transition-state theory on r2SCAN on r2SCAN+rVV10 geometries run on amorphous GeO2, one triplet O2 molecule (remark: not checked against measurements; a learned potential made the glass; the search can miss sites where the gas takes an electron or reacts; uncertain by an order of magnitude or more; a real film may be far more permeable; in some cells the barrier is only a lower bound for its path) finished: base-10 logarithm of the dilute-gas permeability P in mol/(m s Pa) at 25 °C, median across 5 cells = -27.2, base-10 logarithm of the dilute-gas permeability P in mol/(m s Pa) at 200 °C, median across 5 cells = -22.8, base-10 logarithm of the dilute-gas permeability P in mol/(m s Pa) at 400 °C, median across 5 cells = -20.4
transition-state theory on r2SCAN+rVV10 run on a-GeSe2, one HF molecule, at the migration bottleneck of one glass model, centred 2.07 Å from the nearest atom before gas insertion, tightest contact 2.05 Å from guest H to host Se (remark: not checked against measurements; a learned potential made the glass; may hold only below about 10^4 Pa; a lower path may be missing; uncertain by an order of magnitude or more; a real film may be far more permeable) finished: log₁₀ gas permeability in mol·m/(m²·s·Pa), that cell, dilute limit, 25 °C = -17.6
transition-state theory on PBE0-D3(BJ) on r2SCAN+rVV10 geometries run on a-HfAl2O5, one Ne atom (remark: not checked against measurements; a learned potential made the glass; uncertain by an order of magnitude or more; a real film may be far more permeable; in some cells the top is approximate, as no saddle converged, or what the saddle joins is unconfirmed, or the barrier is only a lower bound for its path) finished: base-10 logarithm of the dilute-gas permeability P in mol/(m s Pa) at 25 °C, median across 5 cells = -66.6, base-10 logarithm of the dilute-gas permeability P in mol/(m s Pa) at 200 °C, median across 5 cells = -47.2, base-10 logarithm of the dilute-gas permeability P in mol/(m s Pa) at 400 °C, median across 5 cells = -37.4
transition-state theory on PBE0-D3(BJ) on r2SCAN+rVV10 geometries run on amorphous Y2Si2O7, one Ar atom (remark: not checked against measurements; a learned potential made the glass; uncertain by an order of magnitude or more; a real film may be far more permeable; in some cells one of the path's saddles is unconfirmed, so the barrier may be too low, or a lower path may be missing) finished: base-10 logarithm of the dilute-gas permeability P in mol/(m s Pa) at 25 °C, median across 5 cells = -79.6, base-10 logarithm of the dilute-gas permeability P in mol/(m s Pa) at 200 °C, median across 5 cells = -55.5, base-10 logarithm of the dilute-gas permeability P in mol/(m s Pa) at 400 °C, median across 5 cells = -43.2, base-10 logarithm of the dilute-gas permeability P in mol/(m s Pa) at 900 °C, median across 5 cells = -30.8
transition-state theory on r2SCAN+rVV10 run on Si52N56H16 supercell representing Si-rich amorphous SiN:H with 13 at% H, one NH3 molecule, at one cell's bottleneck, in a ring of 10 Si and 6 N atoms, centred 1.33 Å from the nearest atom of the undisturbed glass, closest contact H to H 1.65 Å (remark: not checked against measurements; the glass is a bond-switching model; may hold only below about 10^5 Pa; for the intact gas, which may also react with the glass; a lower path may be missing; uncertain by an order of magnitude or more; a real film may be far more permeable) finished: log₁₀ gas permeability in mol·m/(m²·s·Pa), that cell, dilute limit, 25 °C = -48.5
transition-state theory on r2SCAN+rVV10 run on a-Hf2Si2O5N2, one H2O molecule, at one cell's bottleneck, in a ring of 3 Hf, 2 Si, 1 N and 4 O atoms, centred 1.84 Å from the nearest atom of the undisturbed glass, closest contact H to O 1.45 Å (remark: not checked against measurements; a learned potential made the glass; for the intact gas, which may also react with the glass; uncertain by an order of magnitude or more; a real film may be far more permeable) finished: log₁₀ gas permeability in mol·m/(m²·s·Pa), that cell, dilute limit, 200 °C = -32.2, log₁₀ gas permeability in mol·m/(m²·s·Pa), that cell, dilute limit, 400 °C = -27.5, log₁₀ gas permeability in mol·m/(m²·s·Pa), that cell, dilute limit, 900 °C = -22.6
transition-state theory on r2SCAN+rVV10 run on porous organosilica glass (SiCOH) with Me/Si = 2/3 (simulation cell: Si27C18O45H54), one NO molecule (remark: not checked against measurements; the glass is a bond-switching model; the search can miss sites where the gas takes an electron or reacts; uncertain by an order of magnitude or more; a real film may be far more permeable; in some cells the top is approximate, as no saddle converged, or a lower path may be missing) finished: base-10 logarithm of the dilute-gas permeability P in mol/(m s Pa) at 25 °C, median across 5 cells = -11.5, base-10 logarithm of the dilute-gas permeability P in mol/(m s Pa) at 200 °C, median across 5 cells = -12.0, base-10 logarithm of the dilute-gas permeability P in mol/(m s Pa) at 400 °C, median across 5 cells = -12.2
transition-state theory on r2SCAN+rVV10 run on a-SnO2, one Ar atom, at one cell's bottleneck, in a ring of 5 Sn and 5 O atoms, centred 1.46 Å from the nearest atom of the undisturbed glass, closest contact Ar to O 2.46 Å (remark: not checked against measurements; a learned potential made the glass; bonds of the glass change; uncertain by an order of magnitude or more; a real film may be far more permeable) finished: log₁₀ gas permeability in mol·m/(m²·s·Pa), that cell, dilute limit, 25 °C = -82.0, log₁₀ gas permeability in mol·m/(m²·s·Pa), that cell, dilute limit, 200 °C = -57.0, log₁₀ gas permeability in mol·m/(m²·s·Pa), that cell, dilute limit, 400 °C = -44.3
transition-state theory on r2SCAN+rVV10 run on a-ZrSiO4, one H2 molecule, at one cell's bottleneck, in a ring of 5 Zr, 4 Si and 9 O atoms, centred 2.04 Å from the nearest atom of the undisturbed glass, closest contact H to O 2.17 Å (remark: not checked against measurements; a learned potential made the glass; uncertain by an order of magnitude or more; a real film may be far more permeable) finished: log₁₀ gas permeability in mol·m/(m²·s·Pa), that cell, dilute limit, 25 °C = -26.6, log₁₀ gas permeability in mol·m/(m²·s·Pa), that cell, dilute limit, 200 °C = -21.7, log₁₀ gas permeability in mol·m/(m²·s·Pa), that cell, dilute limit, 400 °C = -19.2, log₁₀ gas permeability in mol·m/(m²·s·Pa), that cell, dilute limit, 900 °C = -16.6
transition-state theory on r2SCAN+rVV10 run on a-CaMgSi2O6, one triplet O2 molecule, at one cell's bottleneck, in a ring of 2 Ca, 1 Mg, 3 Si and 6 O atoms, centred 1.74 Å from the nearest atom of the undisturbed glass, closest contact O to O 2.30 Å (remark: not checked against measurements; a learned potential made the glass; bonds of the glass change; the search can miss sites where the gas takes an electron or reacts; a lower path may be missing; uncertain by an order of magnitude or more; a real film may be far more permeable) finished: log₁₀ gas permeability in mol·m/(m²·s·Pa), that cell, dilute limit, 25 °C = -63.1, log₁₀ gas permeability in mol·m/(m²·s·Pa), that cell, dilute limit, 200 °C = -45.6, log₁₀ gas permeability in mol·m/(m²·s·Pa), that cell, dilute limit, 400 °C = -36.6, log₁₀ gas permeability in mol·m/(m²·s·Pa), that cell, dilute limit, 900 °C = -27.5
transition-state theory on r2SCAN+rVV10 run on a-Ga2O3, one Ne atom, at one cell's bottleneck, in a ring of 4 Ga and 4 O atoms, centred 1.59 Å from the nearest atom of the undisturbed glass, closest contact Ne to O 2.20 Å (remark: not checked against measurements; a learned potential made the glass; uncertain by an order of magnitude or more; a real film may be far more permeable) finished: log₁₀ gas permeability in mol·m/(m²·s·Pa), that cell, dilute limit, 25 °C = -54.3, log₁₀ gas permeability in mol·m/(m²·s·Pa), that cell, dilute limit, 200 °C = -39.5, log₁₀ gas permeability in mol·m/(m²·s·Pa), that cell, dilute limit, 400 °C = -31.9
transition-state theory on r2SCAN on r2SCAN+rVV10 geometries run on amorphous Ta2O5, one triplet O2 molecule (remark: not checked against measurements; a learned potential made the glass; the search can miss sites where the gas takes an electron or reacts; uncertain by an order of magnitude or more; a real film may be far more permeable; in some cells the barrier is only a lower bound for its path, or one of the path's saddles is unconfirmed, so the barrier may be too low, or a lower path may be missing, or the gas only turns or shifts at the saddle, or the top is approximate, as no saddle converged) finished: base-10 logarithm of the dilute-gas permeability P in mol/(m s Pa) at 25 °C, median across 5 cells = -56.1, base-10 logarithm of the dilute-gas permeability P in mol/(m s Pa) at 200 °C, median across 5 cells = -41.2, base-10 logarithm of the dilute-gas permeability P in mol/(m s Pa) at 400 °C, median across 5 cells = -33.6
transition-state theory on r2SCAN+rVV10 run on a-Sc2O3, one He atom, at one cell's bottleneck, in a ring of 4 Sc and 4 O atoms, centred 1.51 Å from the nearest atom of the undisturbed glass, closest contact He to Sc 2.15 Å (remark: not checked against measurements; a learned potential made the glass; bonds of the glass change; a lower path may be missing; uncertain by an order of magnitude or more; a real film may be far more permeable) finished: log₁₀ gas permeability in mol·m/(m²·s·Pa), that cell, dilute limit, 25 °C = -45.2, log₁₀ gas permeability in mol·m/(m²·s·Pa), that cell, dilute limit, 200 °C = -33.4, log₁₀ gas permeability in mol·m/(m²·s·Pa), that cell, dilute limit, 400 °C = -27.4
transition-state theory on r2SCAN+rVV10 run on hydrogenated amorphous silicon carbonitride (SiCN:H) with 39% H (modelled as Si36N22C28H54), one CO2 molecule, at one cell's bottleneck, in a ring of 14 Si, 8 C and 6 N atoms, centred 1.98 Å from the nearest atom of the undisturbed glass, closest contact O to H 2.27 Å (remark: not checked against measurements; the glass is a bond-switching model; for the intact gas, which may also react with the glass; uncertain by an order of magnitude or more; a real film may be far more permeable) finished: log₁₀ gas permeability in mol·m/(m²·s·Pa), that cell, dilute limit, 200 °C = -17.7, log₁₀ gas permeability in mol·m/(m²·s·Pa), that cell, dilute limit, 400 °C = -16.9